DFT results

- gas-phase dissociative electron attachment e⁻ + TiCl3(NEt2) → TiCl2(NEt2) + Cl⁻: ωB97M-V//ωB97X-D3(BJ) (remark: not checked against measurements) 0 K thermochemical threshold energy 0.41 eV
- gas-phase DI channel e⁻ + C2F5Cl → 2e⁻ + CF2ClCF2⁺ + F, parent molecule: chloropentafluoroethane: r2SCAN-D4//ωB97X-D3(BJ) 0 K thermochemical threshold energy 14.08 eV
- gas-phase dissociative electron attachment e⁻ + RuCp2 → RuCp + Cp⁻: PBE0-D3(BJ)//ωB97X-D3(BJ) (remark: not checked against measurements) 0 K thermochemical threshold energy 4.12 eV
- the gas-phase dissociative ionization e⁻ + Rh(OH)3 → Rh(OH)2⁺ + OH + 2 e⁻: ωB97M-V//ωB97X-D3(BJ) (remark: not checked against measurements; a ground state's spin is unsure) 0 K thermochemical threshold energy 11.69 eV
- gas-phase DEA channel CHF2CN + e⁻ → CHF2 + CN⁻, parent molecule: difluoroacetonitrile: B2GP-PLYP-D3(BJ)//ωB97X-D3(BJ) (remark: not checked against measurements) 0 K thermochemical threshold energy 0.91 eV
- dissociative electron capture by gaseous FeH2(CO)4 to give FeH(CO)4 + H⁻: B2GP-PLYP-D3(BJ)//ωB97X-D3(BJ) (remark: not checked against measurements) 0 K thermochemical threshold energy 2.17 eV
- dissociative electron capture by gaseous CHF2CF2 to give C2HF3⁻ and atomic fluorine, parent molecule: 1,1,2,2-tetrafluoroethyl radical: B2GP-PLYP-D3(BJ)//ωB97X-D3(BJ) (remark: not checked against measurements) 0 K thermochemical threshold energy 3.15 eV
- gas-phase dissociative ionization e⁻ + AsH2(NEt2) → AsH2 + NEt2⁺ (rearranged) + 2 e⁻: PBE0-D3(BJ)//ωB97X-D3(BJ) (remark: not checked against measurements) 0 K thermochemical threshold energy 7.28 eV